Simulation summary

## orthorhombic FePdB₂ in Imma
GGA-PBEsol results
ρ: 8.569 g/cm³
mean distance to the closest neighbouring atom: 1.991 angstrom
a-axis length: 2.990 angstrom
unit-cell parameter b: 3.162 angstrom
cell length c: 15.08 angstrom
⟨d_NN⟩ (Pd site, 7-fold coordination): 2.271 angstrom

## tetragonal Rh₈Ge in I4/mmm
r²SCAN results
ρ: 11.99 g/cm³
mean distance to the closest neighbouring atom: 2.685 angstrom
a-axis length: 8.061 angstrom
cell length c: 3.817 angstrom
⟨d_NN⟩ (Rh site, 12-fold coordination): 2.691 angstrom

## cubic Y₂AuCd in Fm3̄m
GGA-PBEsol results
ρ: 8.587 g/cm³
mean distance to the closest neighbouring atom: 3.128 angstrom
a-axis length: 7.223 angstrom
⟨d_NN⟩ (Cd site, 8-fold coordination): 3.128 angstrom

## PdHgIn4 in R-3m
r²SCAN results
ρ: 8.714 g/cm³
mean distance to the closest neighbouring atom: 2.781 angstrom

## tetragonal AgH₄WNO₄ in I4̄
HSE06+D3 results
ρ: 4.025 g/cm³
mean distance to the closest neighbouring atom: 1.502 angstrom
a-axis length: 7.161 angstrom
cell length c: 6.013 angstrom
d_avg (O site to first-shell neighbours): 1.785 angstrom

## tetragonal Ba₃ScAlO₆ in I4mm
HSE results
ρ: 5.557 g/cm³
mean distance to the closest neighbouring atom: 2.166 angstrom

## Hf2VS5Te in P3m1
r2SCAN+rVV10 results
ρ: 5.862 g/cm³
mean distance to the closest neighbouring atom: 2.527 angstrom
a-axis length: 3.585 angstrom
cell length c: 17.71 angstrom
⟨d_NN⟩ (V site, 6-fold coordination): 2.437 angstrom

## rhombohedral IrCu₅Al in R3m
r²SCAN results
ρ: 10.21 g/cm³
mean distance to the closest neighbouring atom: 2.546 angstrom
a-axis length: 2.643 angstrom
cell length c: 43.34 angstrom
⟨d_NN⟩ (Ir site, 12-fold coordination): 2.643 angstrom

## Sc4ZrFe5 in P4/mmm
GGA-PBEsol results
ρ: 6.157 g/cm³
mean distance to the closest neighbouring atom: 2.671 angstrom
a-axis length: 3.097 angstrom
cell length c: 15.47 angstrom
⟨d_NN⟩ (Sc site, 8-fold coordination): 2.686 angstrom

## tetragonal PdPtAgZn in I4/mmm
r²SCAN results
ρ: 13.08 g/cm³
mean distance to the closest neighbouring atom: 2.659 angstrom
a-axis length: 4.121 angstrom
cell length c: 14.20 angstrom
⟨d_NN⟩ (Ag site, 12-fold coordination): 2.868 angstrom

## tetragonal Mg₂HfGa in P4/mmm
r²SCAN results
ρ: 6.474 g/cm³
mean distance to the closest neighbouring atom: 2.922 angstrom
a-axis length: 4.133 angstrom
cell length c: 4.458 angstrom
⟨d_NN⟩ (Ga site, 12-fold coordination): 3.000 angstrom

## orthorhombic HfSb in Cmcm
r²SCAN results
ρ: 10.90 g/cm³
mean distance to the closest neighbouring atom: 2.869 angstrom
a-axis length: 3.786 angstrom
unit-cell parameter b: 10.39 angstrom
cell length c: 13.95 angstrom
shortest interatomic distance involving Hf: 2.814 angstrom

## tetragonal Cr₃Ga₂ in P4/mbm
GGA-PBEsol results
remark: not the ground state
ρ: 7.671 g/cm³
mean distance to the closest neighbouring atom: 2.398 angstrom
a-axis length: 6.422 angstrom
cell length c: 3.102 angstrom
d_avg (Ga site to first-shell neighbours): 2.372 angstrom

## YAu2Cu3O6 in C2/m
r²SCAN results
ρ: 7.115 g/cm³
mean distance to the closest neighbouring atom: 1.879 angstrom
a-axis length: 6.440 angstrom
unit-cell parameter b: 9.558 angstrom
cell length c: 6.079 angstrom
∠(a, c) of the conventional cell: 106.3 degrees

## rhombohedral MoPF₆ in R3̄
r²SCAN results
ρ: 3.764 g/cm³
mean distance to the closest neighbouring atom: 1.981 angstrom
a-axis length: 5.099 angstrom
cell length c: 14.16 angstrom
⟨d_NN⟩ (P site, 6-fold coordination): 1.969 angstrom

## orthorhombic CdHg₃STe₃ in Amm2
r²SCAN results
ρ: 7.087 g/cm³
mean distance to the closest neighbouring atom: 2.708 angstrom
a-axis length: 4.542 angstrom
unit-cell parameter b: 9.098 angstrom
cell length c: 12.80 angstrom
⟨d_NN⟩ (Cd site, 4-fold coordination): 2.793 angstrom

## monoclinic Ca₃In₂Ge₄ in C2/m
r²SCAN results
ρ: 4.848 g/cm³
mean distance to the closest neighbouring atom: 2.779 angstrom
a-axis length: 12.49 angstrom
unit-cell parameter b: 4.182 angstrom
cell length c: 9.087 angstrom
∠(a, c) of the conventional cell: 112.5 degrees

## monoclinic Ni₃Ag₂Al in C2/m
r²SCAN results
ρ: 8.868 g/cm³
mean distance to the closest neighbouring atom: 2.532 angstrom
a-axis length: 7.164 angstrom
unit-cell parameter b: 4.230 angstrom
cell length c: 5.178 angstrom
∠(a, c) of the conventional cell: 91.87 degrees

## trigonal Ge₃SSe₅ in P31m
r2SCAN+D3(BJ) results
ρ: 5.326 g/cm³
mean distance to the closest neighbouring atom: 2.492 angstrom
a-axis length: 6.172 angstrom
cell length c: 6.095 angstrom
⟨d_NN⟩ (Ge site, 6-fold coordination): 2.529 angstrom

## Mo4CoRh in F-43m
r²SCAN results
ρ: 9.761 g/cm³
mean distance to the closest neighbouring atom: 2.672 angstrom
a-axis length: 7.187 angstrom
⟨d_NN⟩ (Mo site, 6-fold coordination): 2.541 angstrom

## trigonal BaSrSe₂O₈ in P3̄m1
r²SCAN results
ρ: 3.783 g/cm³
mean distance to the closest neighbouring atom: 1.816 angstrom
a-axis length: 5.672 angstrom
cell length c: 8.050 angstrom
⟨d_NN⟩ (Se site, 4-fold coordination): 1.650 angstrom

## monoclinic Tl₂SiS₃ in C2/m
HSE results
ρ: 5.209 g/cm³
mean distance to the closest neighbouring atom: 2.434 angstrom
a-axis length: 12.86 angstrom
unit-cell parameter b: 6.739 angstrom
cell length c: 9.411 angstrom
∠(a, c) of the conventional cell: 123.6 degrees
experiment: Tl2SiS3 (triclinic, P-1): density 5.62 g/cm³ (experimental density)

## orthorhombic RuCu₂ in Cmcm
r²SCAN results
ρ: 10.18 g/cm³
mean distance to the closest neighbouring atom: 2.477 angstrom
a-axis length: 7.972 angstrom
unit-cell parameter b: 4.432 angstrom
cell length c: 4.215 angstrom
⟨d_NN⟩ (Ru site, 12-fold coordination): 2.604 angstrom

## trigonal CsKSnF₆ in P312
HSE results
ρ: 3.207 g/cm³
mean distance to the closest neighbouring atom: 2.176 angstrom
a-axis length: 6.424 angstrom
cell length c: 5.862 angstrom
⟨d_NN⟩ (K site, 6-fold coordination): 2.653 angstrom